Computed values

* reaction CpH* → (Cp)* + H* on Al/Cu-terminated η2-CuAl(001) (axes b < c < a): optB88-vdW//rev-vdW-DF2 (remark: not checked against measurements) ΔE of reaction with adsorbates at infinite separation 0.17 eV
* CH<sub>3</sub>CH<sub>2</sub>I* → C<sub>2</sub>H<sub>5</sub>* + I* on Mo(110) precovered with 10.7 F/nm², in-plane cell area 1.12 nm²: optB88-vdW//rev-vdW-DF2 (remark: not checked against measurements; the layer rearranges into a higher form than its reference, and a lower one may exist; the layer has a lower arrangement that the search missed) ΔE of reaction with adsorbates at infinite separation -1.48 eV
* the reaction cyclo[CH2CH2CH2CHCH]* → cyclo[CH2CH2CHCHCH]* + H* on Si-terminated ZrSi2(021) (axes c < a < b): r²SCAN+rVV10//rev-vdW-DF2 (remark: not checked against measurements) ΔE of reaction with adsorbates at infinite separation 0.06 eV
* surface reaction Al(CH<sub>3</sub>)<sub>2</sub>Cl<sub>2</sub>* + RuCl(CO)<sub>3</sub>* ⟶ Ru(CH<sub>3</sub>)Cl(CO)<sub>3</sub>* + Al(CH<sub>3</sub>)Cl<sub>2</sub>* on the Al/Ru-terminated RuAl(110) slab: r²SCAN+rVV10//rev-vdW-DF2 (remark: this method puts whole depositions too far uphill; a bond is so stretched that an adsorbate may be little more than its pieces; the slab's lower magnetic state isn't used) ΔE of reaction with adsorbates at infinite separation -0.47 eV
* dehydrogenation of Hacac* to acac* and H* over Rh(100), Hacac: acetylacetone (enol), acac: acetylacetonate: optB88-vdW//rev-vdW-DF2 (remark: not checked against measurements) ΔE of reaction with adsorbates at infinite separation 0.02 eV
* the reaction AlHI2* → AlHI* + I* on Al-terminated NiAl(100): rev-vdW-DF2 (remark: this method puts whole depositions too far uphill) ΔE of reaction with adsorbates at infinite separation -0.34 eV
* β-Si<sub>3</sub>N<sub>4</sub>(0001) (NH<sub>2</sub>: 6.0/nm², NH: 6.0/nm²), reaction N-GaEt2* + NH3 + NH3 → N-GaEt(NH2)* + C2H6 + NH3 (co-reactant's ligand exchange; following N-H* + GaEt3 → N-GaEt2* + C2H6; the grafted Ga is bonded to one N and one NH2 of the surface), in-plane supercell area of 1.50 nm²: rev-vdW-DF2//r²SCAN+rVV10 (remark: not checked against measurements; other bonds change too) E<sub>rxn</sub> (non-interacting reactants to non-interacting products) -0.52 eV, desorption energy of both gaseous products 0.39 eV
* unpassivated Al(111) surface, reaction Pt(MeCp)Me3 → Pt(MeCp)Me2* + Me* (dissociative adsorption), A = 1.10 nm² per surface cell: r²SCAN+rVV10 (remark: not checked against measurements; other bonds change too) E<sub>rxn</sub> (product vs. separated reactants) -2.81 eV
* pristine GaAs(110), etch step (*As)2(*AsBr)GaBr → the surface without it + GaBr(g) (GaBr leaving; once the site has reacted with 1 Br2), simulation cell of 1.35 nm²: HSE06-D3(BJ)//r²SCAN+rVV10 (remark: not checked against measurements) ΔE<sub>r</sub> (final state: separated products) 2.94 eV, E<sub>des</sub> of the gaseous product 1.28 eV
* the reaction N2* → 2 N* on Al/Co-terminated CoAl(110) precovered with 5.5 Al(CH3) per nm², 0.91 nm² cell: rev-vdW-DF2 (remark: not checked against measurements) ΔE of reaction with adsorbates at infinite separation 0.00 eV
* surface reaction cyclo[CH(SiI)CHCHCHCH](ads) → Cp(ads) + SiI(ads) on Si-terminated C49-TiSi<sub>2</sub>(021) (a < c < b setting): RPBE//rev-vdW-DF2 (remark: not checked against measurements) ΔE of reaction with adsorbates at infinite separation -0.13 eV
* CH<sub>3</sub>C(CH)NCHCH* → CH<sub>3</sub>CCH* + CHCHN* on the Ni/Si-terminated NiSi(010) surface (b < a < c): RPBE//rev-vdW-DF2 (remark: not checked against measurements) ΔE of reaction with adsorbates at infinite separation -0.04 eV
* AlN(10-10) with all top-layer Al and N atoms singly terminated by OH and H, respectively, etch step *Al + *OH + HI(g) → *Al-I + H2O(g) (HI turning OH into H2O), simulation cell of 0.93 nm²: r²SCAN+rVV10 (remark: not checked against measurements; the surface is metastable, as it has a lower form) E<sub>rxn</sub> (non-interacting products minus non-interacting reactants) -0.01 eV, energy of the separated products relative to the separated reactants for the best site found -0.01 eV
* α-cristobalite SiO<sub>2</sub>(101) with 4.9 single Si-OH groups per nm², etch step (*CH2)2(*O)SiF + HF(g) + NH3(g) → (*CH2)(*O)SiF2 + *CH3 + NH3(g) (HF breaking the Si-C back bond, with NH3 as the proton's relay; CH2 in place of two of the site's O neighbours), surface area of 1.63 nm² per cell: ωB97M-V//r²SCAN+rVV10 with a CCSD(T) cluster correction (remark: not checked against measurements) energy of the separated products relative to the separated reactants -0.99 eV, E(adsorbed products) − E(separated reactants) -1.18 eV, energy to desorb the gaseous product 0.19 eV
* HCOOH(a) → HCOO(a) + H(a) on Ir(111) precovered with 1.9 hexafluoroacetylacetonato ligands/nm², 1.61 nm² cell, hfac: hexafluoroacetylacetonate: rev-vdW-DF2 (remark: not checked against measurements) ΔE of reaction with adsorbates at infinite separation -0.60 eV
* MgF<sub>2</sub>(110) surface, ligand transfer F* + SiHCl(CH3)2 → H* + SiFCl(CH3)2, which hands H to a top Mg atom (originally bonded to 5 F), surface area of 1.58 nm² per cell: r²SCAN+rVV10 (remark: not checked against measurements; the ligand ends on another atom) energy of the separated products relative to the separated reactants 0.96 eV, energy to desorb the gaseous product 0.39 eV